formula; space group; case; method; remark; Li 1s core-level shift with respect to Li_Ga in the -2 charge state [eV]
β-Ga2O3; C2/m; lithium-tin pair (Li_{Ga}–Sn_{Ga}), charge -1, on the Ga site with 6 O at 1.94 to 2.07 Å, atom: Li with 6 O at 1.98 to 2.32 Å, part of the defect; HSE06 ΔSCF on r²SCAN geometries; such values missed their lab check, which had only other elements; 0.43